Calculated properties

Crystal  Space group  Functional  Result
Nb2W3Mo  Cmmm  r2SCAN meta-GGA  Nb 4d contribution to N(E_F) in states per eV per Nb atom 0.34; W 5d contribution to N(E_F) in states per eV per W atom 0.38; Mo 4d contribution to N(E_F) in states per eV per Mo atom 0.27
Ga3Mn2Nb3  No. 71  r2SCAN meta-GGA  Nb 4d contribution to N(E_F) in states per eV per Nb atom 0.68; Mn 3d contribution to N(E_F) in states per eV per Mn atom 0.61; Ga 4s contribution to N(E_F) in states per eV per Ga atom 0.024; Ga 4p contribution to N(E_F) in states per eV per Ga atom 0.17
RuCo3S8  No. 148  r2SCAN meta-GGA  Co 3d contribution to N(E_F) in states per eV per Co atom 0.57; Ru 4d contribution to N(E_F) in states per eV per Ru atom 0.28; S 3p contribution to N(E_F) in states per eV per S atom 0.18
BaIn2Sb  P4mm  r2SCAN+rVV10  Ba 5d contribution to N(E_F) in states per eV per Ba atom 0.25; In 5s contribution to N(E_F) in states per eV per In atom 0.028; In 5p contribution to N(E_F) in states per eV per In atom 0.20; Sb 5s contribution to N(E_F) in states per eV per Sb atom 0.003; Sb 5p contribution to N(E_F) in states per eV per Sb atom 0.14
ZnTi6C  No. 148  r2SCAN meta-GGA  Ti 3d contribution to N(E_F) in states per eV per Ti atom 1.00; Zn 3d contribution to N(E_F) in states per eV per Zn atom 0.019; C 2p contribution to N(E_F) in states per eV per C atom 0.13
Ga12PtTb4  No. 229  r2SCAN meta-GGA  Tb 5d contribution to N(E_F) in states per eV per Tb atom 0.24; Pt 5d contribution to N(E_F) in states per eV per Pt atom 0.094; Ga 4s contribution to N(E_F) in states per eV per Ga atom 0.051; Ga 4p contribution to N(E_F) in states per eV per Ga atom 0.12
Sn6Pd2Ni  No. 14  r2SCAN meta-GGA  Ni 3d contribution to N(E_F) in states per eV per Ni atom 0.35; Pd 4d contribution to N(E_F) in states per eV per Pd atom 0.19; Sn 5s contribution to N(E_F) in states per eV per Sn atom 0.088; Sn 5p contribution to N(E_F) in states per eV per Sn atom 0.31
Ir3Ti2Zr  No. 123  r2SCAN meta-GGA  Zr 4d contribution to N(E_F) in states per eV per Zr atom 0.71; Ti 3d contribution to N(E_F) in states per eV per Ti atom 0.82; Ir 5d contribution to N(E_F) in states per eV per Ir atom 0.22